DFT results

Task: estimate the a search for surface states (r2SCAN) result for BaCuScS3 [Cmcm].
Answer: calculated semilocal surface band gap 1.06 eV

Q: What does GW (G0W0@r2SCAN) give for Sr8Al12O24TeSe [P-43m] (start: r²SCAN)?
A: The calculated band gap is 5.18 eV.